Simulation summary

DFT (r2SCAN) predicts that RhAsSe in Pca2₁ has a formation energy of -0.68 eV/atom.

hybrid DFT (HSE06) predicts that AgCu₂Gd₃O₆ in C2/m (remark: doubtful) has a harmonic average of the effective mass of holes over crystal directions of 3.329 m_e.

hybrid DFT (HSE06) predicts that Mo₃TiN₄ in P3̄m1 has a VRH shear modulus G of 229.7 GPa, a Young's modulus E in the Hill approximation of 571.4 GPa, an elastic stiffness c11 of 633.3 GPa, an elastic stiffness c12 of 239.7 GPa, an elastic stiffness c13 of 202.4 GPa and an elastic stiffness c33 of 802.3 GPa.

DFT (r2SCAN) gives CuMgP in P4/nmm a lattice parameter a of 3.827 Å, a cell parameter along the c axis of 6.131 Å, a ρ_calc of 4.395 g/cc, a mean nearest-neighbour (NN) spacing of 2.486 Å and an average nearest-neighbor distance around P (CN = 9) of 2.596 Å.

r²SCAN+D3(BJ)-ATM gives Cu₂CaSiS₄ in I4̄2m a formation energy of -1.07 eV/atom.

DFT (PBEsol) gives Al5AsSb4 in I-4m2 (remark: without LO-TO splitting) a maximum zone-center phonon frequency (no LO-TO splitting) of 343 cm^-1.

DFT (PBEsol) gives CsScS2O8 in P-3m1 (on the lattice of RbScS2O8) a wavenumber of the lowest-lying optical phonon at the Brillouin zone centre (negative if imaginary) of -85.43 cm^-1, an average ε_∞ of 2.748 and a directionally averaged long-wavelength refractive index of 1.658. As measured, unstrained CsScS2O8 (trigonal, anhydrous alum type, P321) has a refractive index of 1.558 (single crystal, at 589 nm, in the basal plane).

DFT (PBEsol) gives SrYAu2Ga2 in P-3m1 a density of states within about 0.2 eV of the Fermi energy of 0.503 states/eV per atom, a VRH shear modulus G of 37.02 GPa, a Young's modulus E in the Hill approximation of 94.05 GPa, an elastic stiffness c11 of 156.1 GPa, an elastic stiffness c12 of 56.28 GPa and an elastic stiffness c13 of 35.70 GPa.

TM gives SnNiIn in F4̄3m a formation energy of -0.26 eV/atom.

DFT (LDA) predicts that ZnAt₂ in P3̄m1 has a formation energy of -0.44 eV/atom.

SevenNet-0+D3(BJ) (machine-learned potential) predicts that Cd₂SeTe in I4̄2d (2 GPa) has a wavenumber of the lowest-lying optical phonon at the Brillouin zone centre (negative if imaginary) of 23.44 cm^-1.

HSE12s predicts that Ta₂ZrNbGe₂ in I4mm has a density of states within about 0.2 eV of the Fermi energy of 0.286 states/eV per atom.